First-principles data

When diffusion of the interstitial Cu along the Σ7 (321)[-111] symmetric tilt grain boundary in rock-salt TiN is calculated with RPBE (remark: not checked against measurements), the E_segr vs the same defect in bulk TiN (<0 = bound) is -5.44 eV.